Calculated properties

* α-quartz silica, defect pair of a hafnium dopant on a silicon site and fluorine in an interstitial position, total spin moment of 1 μB in the 0 charge state and 0 μB in the -1 charge state, with a metastable structure in the 0 charge state: HSE06 + one-dimensional multiphonon theory (remark: the carrier changes its orbital on the way; from an extrapolated curve; near or past the s-wave limit, so it only shows fast capture; such values missed their lab check badly, and real capture can be far faster) direct multiphonon capture cross-section at 300 K (hole capture at charge -1) 1.7e-12 cm², direct multiphonon capture cross-section at 150 K (hole capture at charge -1) 3.2e-12 cm², direct multiphonon capture cross-section at 450 K (hole capture at charge -1) 1.1e-12 cm², direct multiphonon capture coefficient at 300 K (hole capture at charge -1) 9.6e-06 cm³/s, activation energy of the capture cross-section near 300 K (hole capture at charge -1) -0.02 eV
* β-silicon nitride [P6₃/m], defect pair of a carbon dopant on a silicon site and a titanium dopant on a silicon site, total spin moment of 0 μB in the 0 charge state and 1 μB in the -1 charge state, with a metastable structure in the 0 charge state: r2SCAN + one-dimensional multiphonon theory with HSE06 coupling (remark: from an extrapolated curve; other routes probably dominate; depends on where the coupling is taken; such values missed their lab check badly, and real capture can be far faster) direct multiphonon capture cross-section at 300 K (electron capture at charge 0) 3.3e-22 cm²
* monoclinic HfO2 [P21/c], Ti on Hf's site next to interstitial N, net spin 0 μB at charge +1 and 1 μB at charge 0, in a metastable form at charge 0: r2SCAN + one-dimensional multiphonon theory with HSE06 coupling (remark: one charge is never the lowest (negative U); from an extrapolated curve; other routes probably dominate; such values missed their lab check badly, and real capture can be far faster) direct multiphonon capture cross-section at 300 K (electron capture at charge +1) 8.8e-16 cm²
* HZO [Pc], antimony dopant on a hafnium site, total spin moment of 0 μB in the -3 charge state and 1 μB in the -4 charge state, with a metastable structure in the -4 charge state: DD-r2SCAN + one-dimensional multiphonon theory with HSE06 coupling (remark: one charge is never the lowest (negative U); the same atoms are lower as another defect; from an extrapolated curve; the repulsion is overstated; such values missed their lab check badly, and real capture can be far faster) direct multiphonon capture cross-section at 300 K (electron capture at charge -3) 6.1e-23 cm²
* 4H-silicon carbide, defect pair of the carbon self-interstitial and oxygen in an interstitial position, μ_tot(q = -1) = 1 μB, μ_tot(q = -2) = 0 μB: HISS + one-dimensional multiphonon theory with HSE06 coupling (remark: such values missed their lab check badly, and real capture can be far faster) direct multiphonon capture cross-section at 300 K (electron capture at charge -1) 1.4e-18 cm²
* wurtzite aluminum nitride [P6₃mc], defect pair of a calcium dopant on an aluminum site and a nitrogen-site vacancy, μ_tot(q = 0) = 0 μB, μ_tot(q = -1) = 1 μB: DD-r2SCAN + one-dimensional multiphonon theory with HSE06 coupling (remark: from an extrapolated curve; such values missed their lab check badly, and real capture can be far faster) direct multiphonon capture cross-section at 300 K (electron capture at charge 0) 3.1e-17 cm²
* anatase TiO2 [I41/amd], N on O's site, net spin 2 μB at charge +3 and 1 μB at charge +2, in a metastable form at charge +3: r2SCAN + one-dimensional multiphonon theory with HSE06 coupling (remark: one charge is never the lowest (negative U); a lower electronic state was found; one vibration describes it poorly; the host also self-traps holes; from an extrapolated curve; such values missed their lab check badly, and real capture can be far faster) direct multiphonon capture cross-section at 300 K (hole capture at charge +2) 4.4e-19 cm²
* B4 zinc oxide, defect pair of a sulfur dopant on an oxygen site and an oxygen-site vacancy, μ_tot(q = +1) = 1 μB, μ_tot(q = 0) = 0 μB: HSE06 + one-dimensional multiphonon theory (remark: one charge is never the lowest (negative U); other routes probably dominate; such values missed their lab check badly, and real capture can be far faster) direct multiphonon capture cross-section at 300 K (hole capture at charge 0) 2.9e-17 cm², direct multiphonon capture cross-section at 150 K (hole capture at charge 0) 2.4e-17 cm², direct multiphonon capture cross-section at 450 K (hole capture at charge 0) 3.2e-17 cm², direct multiphonon capture coefficient at 300 K (hole capture at charge 0) 2.6e-10 cm³/s, activation energy of the capture cross-section near 300 K (hole capture at charge 0) 0.01 eV
* c-silicon, defect pair of an arsenic substitutional and fluorine in an interstitial position, μ_tot(q = +2) = 0 μB, μ_tot(q = +1) = 1 μB: r2SCAN + one-dimensional multiphonon theory with HSE06 coupling (remark: one charge is never the lowest (negative U); the pair isn't bound at some charges; such values missed their lab check badly, and real capture can be far faster) direct multiphonon capture cross-section at 300 K (hole capture at charge +1) 8.3e-18 cm²
* sapphire (alumina), silicon dopant on an aluminum site, total spin moment of 1 μB in the 0 charge state and 0 μB in the -1 charge state, with a metastable structure in the -1 charge state: HSE06 + one-dimensional multiphonon theory (remark: one charge is never the lowest (negative U); near or past the s-wave limit, so it only shows fast capture; such values missed their lab check badly, and real capture can be far faster) direct multiphonon capture cross-section at 300 K (electron capture at charge 0) 6.4e-14 cm², direct multiphonon capture cross-section at 150 K (electron capture at charge 0) 9e-14 cm², direct multiphonon capture cross-section at 450 K (electron capture at charge 0) 5.1e-14 cm², direct multiphonon capture coefficient at 300 K (electron capture at charge 0) 1.2e-06 cm³/s, activation energy of the capture cross-section near 300 K (electron capture at charge 0) -0.01 eV
* m-zirconia, arsenic dopant on an oxygen site, O site, CN = 4 (Zr), d_avg = 2.21 Å, M = 0 μB (q = +3), 1 μB (q = +2), metastable at q = +2: HSE06 + one-dimensional multiphonon theory (remark: it has rearranged away from the named sites; one charge is never the lowest (negative U); from an extrapolated curve; near or past the s-wave limit, so it only shows fast capture; such values missed their lab check badly, and real capture can be far faster) direct multiphonon capture cross-section at 300 K (electron capture at charge +3) 8.2e-13 cm², direct multiphonon capture cross-section at 150 K (electron capture at charge +3) 1.7e-12 cm², direct multiphonon capture cross-section at 450 K (electron capture at charge +3) 5.2e-13 cm², direct multiphonon capture coefficient at 300 K (electron capture at charge +3) 5.5e-06 cm³/s, activation energy of the capture cross-section near 300 K (electron capture at charge +3) -0.03 eV
* beta-gallium oxide [C2/m], defect pair of a carbon dopant on an oxygen site and an oxygen-site vacancy, 3-fold Ga-coordinated O site (mean distance 1.91 Å) and 4-fold Ga-coordinated O site (mean distance 2.01 Å), total magnetic moment 1 μB for q = +1 and 0 μB for q = 0, metastable configuration for q = +1: r2SCAN + one-dimensional multiphonon theory with HSE06 coupling (remark: one charge is never the lowest (negative U); the host also self-traps holes; such values missed their lab check badly, and real capture can be far faster) direct multiphonon capture cross-section at 300 K (hole capture at charge 0) 4.5e-16 cm²
* α-gallium nitride, defect pair of a beryllium dopant on a gallium site and a magnesium dopant on a gallium site, μ_tot(q = +1) = 1 μB, μ_tot(q = 0) = 0 μB: HSE06 + one-dimensional multiphonon theory (remark: one charge is never the lowest (negative U); the spin is unsure; such values missed their lab check badly, and real capture can be far faster) direct multiphonon capture cross-section at 300 K (hole capture at charge 0) 2e-16 cm², direct multiphonon capture cross-section at 150 K (hole capture at charge 0) 1.1e-16 cm², direct multiphonon capture cross-section at 450 K (hole capture at charge 0) 3.1e-16 cm², direct multiphonon capture coefficient at 300 K (hole capture at charge 0) 2e-09 cm³/s, activation energy of the capture cross-section near 300 K (hole capture at charge 0) 0.03 eV
* bixbyite indium oxide [Ia-3], defect pair of a gallium dopant on an indium site and an indium-site vacancy, at In sites with 6 O neighbors (average 2.19 Å) and 6 O neighbors (average 2.19 Å), spin moment 1 μB in the 0 charge state and 0 μB in the -1 charge state: DD-r2SCAN + one-dimensional multiphonon theory with HSE06 coupling (remark: such values missed their lab check badly, and real capture can be far faster) direct multiphonon capture cross-section at 300 K (electron capture at charge 0) 2.9e-17 cm²
* cubic yttrium oxide, bismuth dopant on an yttrium site, Y site, CN = 6 (O), d_avg = 2.28 Å, M = 0 μB (q = -2), 1 μB (q = -3), metastable at q = -3: DD-r2SCAN + one-dimensional multiphonon theory with HSE06 coupling (remark: one charge is never the lowest (negative U); such values missed their lab check badly, and real capture can be far faster) direct multiphonon capture cross-section at 300 K (electron capture at charge -2) 2.2e-22 cm²
* diamond-cubic germanium [Fd-3m], defect pair of a carbon substitutional and a carbon substitutional, μ_tot(q = -1) = 1 μB, μ_tot(q = -2) = 0 μB: DD-r2SCAN + one-dimensional multiphonon theory with HSE06 coupling (remark: the spin is unsure; the pair isn't bound at some charges; from an extrapolated curve; other routes probably dominate; such values missed their lab check badly, and real capture can be far faster) direct multiphonon capture cross-section at 300 K (hole capture at charge -2) 2.4e-21 cm²
* zinc-blende ZnSe, gold dopant on a zinc site, μ_tot(q = +1) = 2 μB, μ_tot(q = 0) = 1 μB: DD-r2SCAN + one-dimensional multiphonon theory with HSE06 coupling (remark: from an extrapolated curve; near or past the s-wave limit, so it only shows fast capture; such values missed their lab check badly, and real capture can be far faster) direct multiphonon capture cross-section at 300 K (hole capture at charge 0) 5.3e-14 cm²
* hexagonal lanthanum oxide [P-3m1], carbon dopant on an oxygen site, total spin moment of 1 μB in the +3 charge state and 2 μB in the +2 charge state, with a metastable structure in the +2 charge state: DD-r2SCAN + one-dimensional multiphonon theory with HSE06 coupling (remark: one charge is never the lowest (negative U); from an extrapolated curve; near or past the s-wave limit, so it only shows fast capture; such values missed their lab check badly, and real capture can be far faster) direct multiphonon capture cross-section at 300 K (electron capture at charge +3) 9.1e-14 cm²
* C [Fd-3m], Be on C's site next to O on C's site, net spin 1 μB at charge +1 and 0 μB at charge 0: HISS + one-dimensional multiphonon theory with HSE06 coupling (remark: from an extrapolated curve; such values missed their lab check badly, and real capture can be far faster) direct multiphonon capture cross-section at 300 K (hole capture at charge 0) 2.2e-14 cm²
* ZrSiO4 [I41/amd], P on Si's site, net spin 1 μB at charge 0 and 0 μB at charge -1, in a metastable form at charge 0: r2SCAN + one-dimensional multiphonon theory with HSE06 coupling (remark: one charge is never the lowest (negative U); it has rearranged away from the named sites; a lower electronic state was found; one vibration describes it poorly; near or past the s-wave limit, so it only shows fast capture; such values missed their lab check badly, and real capture can be far faster) direct multiphonon capture cross-section at 300 K (electron capture at charge 0) 4.6e-15 cm²
* cassiterite (tin dioxide), rhodium dopant on a tin site, μ_tot(q = 0) = 1 μB, μ_tot(q = -1) = 0 μB: HISS + one-dimensional multiphonon theory with HSE06 coupling (remark: other routes probably dominate; such values missed their lab check badly, and real capture can be far faster) direct multiphonon capture cross-section at 300 K (electron capture at charge 0) 2.2e-20 cm², direct multiphonon capture cross-section at 300 K (hole capture at charge -1) 1.1e-20 cm²